Calculations on an In atom (bonded to 4 O; 3.29 Å from the defect) at an O vacancy (charge +2; the missing O was bonded to 3 In and 1 Zn; nearest metals In at 2.2 Å, In at 2.4 Å, In at 2.8 Å, In at 3.3 Å and Zn at 3.5 Å) in a-InGaZnO4 at a low density of 5.53 g/cm³ with HSE06 on r²SCAN geometries (remark: such values missed their lab check, which had only other elements; a learned potential made the glass; includes a lasting rearrangement of the glass) yield a QCC C_Q for In-115 of 304 MHz.